Calculated properties

crystal	symmetry	theory	result
Ba2CaSb2	P-3m1	r2SCAN+rVV10	frequency of the lowest-lying optic mode at the zone centre 58 cm-1; max. Gamma-point phonon frequency (incl. LO/TO splitting) 157 cm-1; average polar-mode frequency ⟨ω⟩ 103 cm-1
defect chalcopyrite zinc gallium telluride	I-4	r2SCAN+rVV10	frequency of the lowest-lying optic mode at the zone centre 61 cm-1; max. Gamma-point phonon frequency (incl. LO/TO splitting) 226 cm-1
CaSn2N2	P-3m1	r2SCAN+rVV10	frequency of the lowest-lying optic mode at the zone centre 68 cm-1; max. Gamma-point phonon frequency (incl. LO/TO splitting) 571 cm-1
BiCl2F	Pnma	r2SCAN+rVV10	frequency of the lowest-lying optic mode at the zone centre 35 cm-1; max. Gamma-point phonon frequency (incl. LO/TO splitting) 471 cm-1
actinium oxybromide	P4/nmm	r2SCAN+D4	frequency of the lowest-lying optic mode at the zone centre 90 cm-1; max. Gamma-point phonon frequency (incl. LO/TO splitting) 505 cm-1; minimum eigenvalue of the static dielectric tensor 10.21
SiB2O5	C2	r2SCAN+rVV10	frequency of the lowest-lying optic mode at the zone centre 64 cm-1; max. Gamma-point phonon frequency (incl. LO/TO splitting) 1526 cm-1
defect chalcopyrite zinc gallium selenide	I-4	r2SCAN+rVV10	frequency of the lowest-lying optic mode at the zone centre 82 cm-1; max. Gamma-point phonon frequency (incl. LO/TO splitting) 277 cm-1; 1/ε_∞ − 1/ε_0 0.0441
lithium trisilicate	Cmc21	r2SCAN+rVV10	frequency of the lowest-lying optic mode at the zone centre 81 cm-1; max. Gamma-point phonon frequency (incl. LO/TO splitting) 1282 cm-1
Nb2O4(TeO3)	P212121	r2SCAN+D4	frequency of the lowest-lying optic mode at the zone centre 27 cm-1; max. Gamma-point phonon frequency (incl. LO/TO splitting) 954 cm-1; minimum eigenvalue of the static dielectric tensor 19.56
CsTlTe3	Imm2	r2SCAN+rVV10	frequency of the lowest-lying optic mode at the zone centre -34 cm-1; max. Gamma-point phonon frequency (incl. LO/TO splitting) 152 cm-1
NaMgPO4	I-4	r2SCAN+rVV10	frequency of the lowest-lying optic mode at the zone centre 132 cm-1; max. Gamma-point phonon frequency (incl. LO/TO splitting) 1135 cm-1
6R-lead diiodide	-	r2SCAN+rVV10	frequency of the lowest-lying optic mode at the zone centre 60 cm-1; max. Gamma-point phonon frequency (incl. LO/TO splitting) 125 cm-1; minimum eigenvalue of the static dielectric tensor 5.52
Tl2CdGeTe4	I-42m	r2SCAN+rVV10	frequency of the lowest-lying optic mode at the zone centre 27 cm-1; max. Gamma-point phonon frequency (incl. LO/TO splitting) 225 cm-1
TlLaSnCl6	P3	r2SCAN+rVV10	frequency of the lowest-lying optic mode at the zone centre 24 cm-1; max. Gamma-point phonon frequency (incl. LO/TO splitting) 252 cm-1; average polar-mode frequency ⟨ω⟩ 64 cm-1
sodium fluoride	P42/mcm	r2SCAN+rVV10	frequency of the lowest-lying optic mode at the zone centre 53 cm-1; max. Gamma-point phonon frequency (incl. LO/TO splitting) 429 cm-1
indium oxybromide	Pmmn	r2SCAN+rVV10	frequency of the lowest-lying optic mode at the zone centre 50 cm-1; max. Gamma-point phonon frequency (incl. LO/TO splitting) 631 cm-1; minimum eigenvalue of the static dielectric tensor 5.39
SrAs	P-62m	r2SCAN+rVV10	frequency of the lowest-lying optic mode at the zone centre 91 cm-1; max. Gamma-point phonon frequency (incl. LO/TO splitting) 238 cm-1
Na2BiCuCl6	R3	r2SCAN+rVV10	frequency of the lowest-lying optic mode at the zone centre 56 cm-1; max. Gamma-point phonon frequency (incl. LO/TO splitting) 281 cm-1
AgAsS2	C2/c	r2SCAN+rVV10	frequency of the lowest-lying optic mode at the zone centre 25 cm-1; max. Gamma-point phonon frequency (incl. LO/TO splitting) 370 cm-1
zirconium trichloride	P63/mcm	r2SCAN+rVV10	frequency of the lowest-lying optic mode at the zone centre -362 cm-1; highest Γ-point phonon frequency without LO–TO splitting 324 cm-1
RbB2F7	P-1	r2SCAN+rVV10	frequency of the lowest-lying optic mode at the zone centre 41 cm-1; max. Gamma-point phonon frequency (incl. LO/TO splitting) 1367 cm-1
Rb3TlCl4	P4/mmm	r2SCAN+rVV10	frequency of the lowest-lying optic mode at the zone centre 32 cm-1; max. Gamma-point phonon frequency (incl. LO/TO splitting) 180 cm-1; average polar-mode frequency ⟨ω⟩ 44 cm-1
Al2TeS4	C2/m	r2SCAN+rVV10	frequency of the lowest-lying optic mode at the zone centre 33 cm-1; max. Gamma-point phonon frequency (incl. LO/TO splitting) 542 cm-1
K2HfO3	Cmc21	r2SCAN+rVV10	frequency of the lowest-lying optic mode at the zone centre 80 cm-1; max. Gamma-point phonon frequency (incl. LO/TO splitting) 763 cm-1
LiSnBr3	R3c	r2SCAN+rVV10	frequency of the lowest-lying optic mode at the zone centre 47 cm-1; max. Gamma-point phonon frequency (incl. LO/TO splitting) 273 cm-1; average polar-mode frequency ⟨ω⟩ 67 cm-1
Ba2MgCl6	P-62m	r2SCAN+rVV10	frequency of the lowest-lying optic mode at the zone centre 54 cm-1; max. Gamma-point phonon frequency (incl. LO/TO splitting) 261 cm-1; average polar-mode frequency ⟨ω⟩ 72 cm-1
ScZr2O5Br	Pmn21	r2SCAN+D4	frequency of the lowest-lying optic mode at the zone centre 39 cm-1; max. Gamma-point phonon frequency (incl. LO/TO splitting) 726 cm-1; minimum eigenvalue of the static dielectric tensor 8.29
Ag2ZnTiS4	I-4	r2SCAN+rVV10	frequency of the lowest-lying optic mode at the zone centre 32 cm-1; max. Gamma-point phonon frequency (incl. LO/TO splitting) 450 cm-1
rutile magnesium fluoride	-	r2SCAN+rVV10	frequency of the lowest-lying optic mode at the zone centre 78 cm-1; max. Gamma-point phonon frequency (incl. LO/TO splitting) 632 cm-1
PdAsP	C2	r2SCAN+rVV10	frequency of the lowest-lying optic mode at the zone centre 100 cm-1; max. Gamma-point phonon frequency (incl. LO/TO splitting) 431 cm-1
K2AgAuTe2	P2/m	r2SCAN+rVV10	frequency of the lowest-lying optic mode at the zone centre 39 cm-1; max. Gamma-point phonon frequency (incl. LO/TO splitting) 222 cm-1
Li3Ca2MgAs3	R3m	r2SCAN+rVV10	frequency of the lowest-lying optic mode at the zone centre 88 cm-1; maximum vibrational wavenumber 458 cm-1